Computed values

Within r2SCAN+D3(BJ), ZrSnS4 [C2/m, monoclinic] is found to have an onset of strong absorption (10 per μm) of 1.908 eV, a reflectance at 589 nm of 33.06 %, a refractive index at 589 nm of 3.491, an extinction coefficient at 589 nm of 0.831, a refractive index at 193 nm of 2.455 and an extinction coefficient at 193 nm of 2.288.

Within ωB97X, AgGa3AsPSe2 [Pmm2] (1 + 1 superlattice) is found to have a calculated band gap of 5.6 eV.